compound  system  functional  remark  result
Hf–Pb pair (neutral atoms, isolated)  lowest-lying state found, central collision (b = 0), energy in the centre-of-mass frame  scalar-relativistic r2SCAN  not checked against measurements  minimum approach distance at an energy of 300 eV 1.025 Å; minimum approach distance at an energy of 1000 eV 0.780 Å; minimum approach distance at an energy of 3000 eV 0.589 Å
S–Te pair (neutral atoms, isolated)  lowest-lying state found, central collision (b = 0), energy in the centre-of-mass frame  scalar-relativistic PBE0  not checked against measurements  minimum approach distance at an energy of 1 eV 1.769 Å; minimum approach distance at an energy of 3 eV 1.709 Å; minimum approach distance at an energy of 10 eV 1.575 Å; minimum approach distance at an energy of 30 eV 1.377 Å; minimum approach distance at an energy of 100 eV 1.091 Å; minimum approach distance at an energy of 300 eV 0.823 Å
S–In pair (neutral atoms, isolated)  lowest-lying state found, central collision (b = 0), energy in the centre-of-mass frame  scalar-relativistic Hartree-Fock  not checked against measurements  minimum approach distance at an energy of 1 eV 1.854 Å; minimum approach distance at an energy of 3 eV 1.762 Å; minimum approach distance at an energy of 10 eV 1.578 Å; minimum approach distance at an energy of 30 eV 1.341 Å; minimum approach distance at an energy of 100 eV 1.044 Å; minimum approach distance at an energy of 300 eV 0.806 Å
an isolated pair of neutral Te and Ba atoms  lowest electronic state found, head-on collision, by centre-of-mass energy  scalar-relativistic PBE0  not checked against measurements  minimum approach distance at an energy of 1 eV 2.228 Å; minimum approach distance at an energy of 3 eV 2.141 Å; minimum approach distance at an energy of 10 eV 1.949 Å; minimum approach distance at an energy of 30 eV 1.675 Å; minimum approach distance at an energy of 100 eV 1.330 Å; minimum approach distance at an energy of 300 eV 1.029 Å